DFT results

Calculations on the close-packed A-type step (square microfacet) on the Ti-terminated (111) surface of titanium(III) nitride (Fm-3m) (unreconstructed single-layer step, vicinal (113) surface, terrace width 4.3 Å, most stable edge termination in PBEsol at mid-range chemical potentials, lowest-coordinated atom 3-fold N, excess of 1.3 N atoms per period relative to bulk plus terraces) with PBEsol yield an E_step(unrelaxed) − E_step(relaxed) per step period of 753 meV, an additional missing neighbours per period along the step compared with the terraces (within 2.53 Å) of 0.00, a periodicity L along the step direction of 2.98 Å and a h_step of 2.43 Å.